When H transfer from adsorbed H2O to the surface, leaving adsorbed OH, on Rh(111) already bearing 1.9 MeCp ligands per square nanometer (1.57 nm² cell) is calculated with harmonic transition-state theory on optB88-vdW//rev-vdW-DF2 (remark: the same calculation in rev-vdW-DF2 missed its lab check on clean surfaces' barriers), the log10 of the forward rate constant in s⁻¹ (200 °C) is 4.8, the log10 of the forward rate constant in s⁻¹ (300 °C) is 6.0, the log10 of the forward rate constant in s⁻¹ (400 °C) is 6.8, the log10 of the backward rate constant in s⁻¹ (300 °C, per site at unit coverages) is 6.7 and the log10 of the reaction probability per collision from the gas (300 °C, if the layer doesn't block it) is -4.3.
When the reaction Ir(C2H4)2(Cp)* → Ir(C2H4)2* + (Cp)* on Ir(111) precovered with 5.6 NH per nm² (1.61 nm² cell) is calculated with harmonic transition-state theory on optB88-vdW//rev-vdW-DF2 (remark: the same calculation in rev-vdW-DF2 missed its lab check on clean surfaces' barriers; the layer rearranges into a lower form than its reference; counts from the reactant's rearranged layer; the search may have missed a lower arrangement of the layer; a lower path, on which other bonds change too, may exist; the saddle is mainly another motion than the bond's breaking; may be too fast, as any rise to the separated fragments isn't counted), the log10 of the forward rate constant in s⁻¹ (200 °C) is -5.7, the log10 of the forward rate constant in s⁻¹ (300 °C) is -2.6 and the log10 of the forward rate constant in s⁻¹ (400 °C) is -0.4.
When the reaction MoH2Cp2* + H* → MoH2(Cp)* + CpH* on Mo(110) is calculated with harmonic transition-state theory on r2SCAN+rVV10//rev-vdW-DF2 (remark: the same calculation in rev-vdW-DF2 missed its lab check on barriers; an adsorbate's ring lies on the surface, and has nearly left its metal; the saddle is only one stage's, and another may be higher; the barrier may be far too high, as the path may not begin at the reactant's lowest pose; DFT didn't follow the whole path), the log10 of the forward rate constant in s⁻¹ (200 °C, per site at unit coverages) is -0.5, the log10 of the forward rate constant in s⁻¹ (300 °C, per site at unit coverages) is 1.9 and the log10 of the forward rate constant in s⁻¹ (400 °C, per site at unit coverages) is 3.6.
We ran harmonic transition-state theory on optB88-vdW//rev-vdW-DF2 on CH2OH* → CHOH* + H* on the Mo/Si-terminated (110) surface of tetragonal MoSi2 (remark: the same calculation in rev-vdW-DF2 missed its lab check on barriers) and found that its log10 of the forward rate constant in s⁻¹ (200 °C) is 6.0, its log10 of the forward rate constant in s⁻¹ (300 °C) is 7.4, its log10 of the forward rate constant in s⁻¹ (400 °C) is 8.4 and its log10 of the backward rate constant in s⁻¹ (300 °C, per site at unit coverages) is 8.1.
When the reaction CH3CH2I* → CH3CHI* + H* on Ru(0001) precovered with 1.3 dmpd per nm² (1.59 nm² cell, dmpd: 2,4-dimethylpentadienyl) is calculated with harmonic transition-state theory on r2SCAN+rVV10//rev-vdW-DF2 (remark: the same calculation in rev-vdW-DF2 missed its lab check on clean surfaces' barriers; only an estimate, as no saddle converged; further bonds break past the saddle), the log10 of the forward rate constant in s⁻¹ (200 °C) is 4.6, the log10 of the forward rate constant in s⁻¹ (300 °C) is 6.0, the log10 of the forward rate constant in s⁻¹ (400 °C) is 7.0 and the log10 of the backward rate constant in s⁻¹ (300 °C, per site at unit coverages) is 5.2.
When the surface reaction SiHC(CH3)(NCH3)2_ads → SiC(CH3)(NCH3)2_ads + H_ads on NiSi(010) terminated by both Ni and Si atoms (axis convention b < a < c) is calculated with harmonic transition-state theory on RPBE//rev-vdW-DF2 (remark: the surface itself rearranges), the log10 of the forward rate constant in s⁻¹ (200 °C) is 8.5, the log10 of the forward rate constant in s⁻¹ (300 °C) is 9.3 and the log10 of the forward rate constant in s⁻¹ (400 °C) is 9.9.